{"compound": "KLiSr₂Cl₆", "space_group": "R3, rhombohedral", "method": "r2SCAN+rVV10", "mean Bader charge (K) [e]": 0.85, "mean Bader charge (Li) [e]": 0.92, "mean Bader charge (Sr) [e]": 1.63, "mean Bader charge (Cl) [e]": -0.84}